Crystal & Case & Theory & Remark & C_Q (e²qQ/h) of ⁶⁷Zn [MHz] & Asymmetry parameter η of the electric field gradient tensor \\
\hline
underdense amorphous InGaZnO4 of density 5.24 g/cm³ & Zn atom (neighbours O at 1.88, 1.92, 2.03 and 2.16 Å; nearest metal In at 3.09 Å; 3.86 Å from the defect) at an O vacancy (charge +2; the missing O was bonded to 3 In and 1 Zn; nearest metals In at 2.4 Å, In at 2.6 Å, Zn at 2.8 Å, In at 3.2 Å and Zn at 3.3 Å) & LAK on r2SCAN geometries & such values missed their lab check; a learned potential made the glass; includes a lasting rearrangement of the glass; the sign means little, as η is near 1 & 30.2 & 0.98 \\